First-principles data

AuTaF6 (space group R-3) / rSCAN (remark: doubtful: it includes the strain energy of another functional's geometry) / E_form -2.7 eV per atom
Hf2PdPtGe2 (space group Pmc21) / r²SCAN (remark: doubtful: it includes the strain energy of another functional's geometry) / E_form -0.9 eV per atom
Al2PSb (space group P3m1) / PET-MAD-S 1.6 (machine-learned potential) / E_form -0.4 eV per atom
La6Cr6P17 (space group Fmm2) / PBE / E_form -0.7 eV per atom
Ag4S3 (space group I41/amd) / PBEsol / E_form 0.1 eV per atom
Al7P2AsSb4 (space group R3m) / r²SCAN / E_form -0.4 eV per atom
Ca2HfTiO6 (space group P4/mbm) / LDA (remark: doubtful: it includes the strain energy of another functional's geometry) / E_form -3.6 eV per atom
Mg2ZrRh4Ge (space group P4/mmm) / r²SCAN / E_form -0.8 eV per atom
NaZnBiSb (space group I4/mmm) / PET-OMat-S (machine-learned potential) / E_form -0.1 eV per atom
Ba2NiO2F2 (space group I4/mmm) / SCAN+rVV10 (remark: doubtful: it includes the strain energy of another functional's geometry) / E_form -2.9 eV per atom
KMg4Bi3 (space group P4/mmm) / TM / E_form -0.3 eV per atom
Rb2KRuF6 (space group Fm-3m) / PBEsol / E_form -2.3 eV per atom
SrTaNO2 (space group Ima2) / LDA (remark: doubtful: it includes the strain energy of another functional's geometry) / E_form -2.8 eV per atom
Mg4N2Se (space group Cmcm) / r²SCAN / E_form -1.0 eV per atom
ZrNb2Mn (space group P4/mmm) / PBEsol / E_form 0.0 eV per atom
Ag2CdGeO3Se (space group Cm) / MACE-MPA-0 (machine-learned potential) / E_form -0.8 eV per atom
Nb2PtLi3 (space group Pmm2) / HSE06 (remark: doubtful: it includes the strain energy of another functional's geometry) / E_form 0.1 eV per atom
LiCu2TaSeS3 (space group C2) / MACE-MPA-0 (machine-learned potential) / E_form -0.8 eV per atom
RbCaSbBr6 (space group P-31m) / AM05 / E_form -1.5 eV per atom
Al2BN2As (space group P3m1) / r²SCAN / E_form -0.8 eV per atom
Fe3GaTl2 (space group P4/mmm) / LDA / E_form 0.4 eV per atom
Pd2AlPb (space group P21/c) / r²SCAN / E_form -0.5 eV per atom
Mn3Al3SiGe2 (space group Aem2) / LDA (remark: doubtful: it includes the strain energy of another functional's geometry) / E_form -0.3 eV per atom
Ni3Pt5Si4 (space group I-42m), ordered I-42m structure with 42% unlike-atom pairs / optPBE-vdW / E_form -0.5 eV per atom
SrCaNI (space group P-6m2), ordered P3m1 structure with 0% unlike-atom pairs / HSE06 / E_form -1.2 eV per atom
C6H14N4O4Te2 (space group P-1) / PBEsol (remark: doubtful: it includes the strain energy of another functional's geometry) / E_form -0.4 eV per atom
Pt3RuNi4 (space group Pmm2) / AM05 (remark: doubtful: it includes the strain energy of another functional's geometry) / E_form 0.0 eV per atom
PbSi3 (space group P-4m2) / r²SCAN / E_form 0.3 eV per atom
CuHg2InSe4 (space group Cm) / r²SCAN / E_form -0.4 eV per atom
ScAgSnS4 (space group Imma) / r²SCAN / E_form -1.1 eV per atom
BaAuCdGe2 (space group I-4m2) / TM (remark: doubtful: it includes the strain energy of another functional's geometry) / E_form -0.5 eV per atom
Mg2Be3SSe4 (space group R3m) / PBEsol / E_form -0.9 eV per atom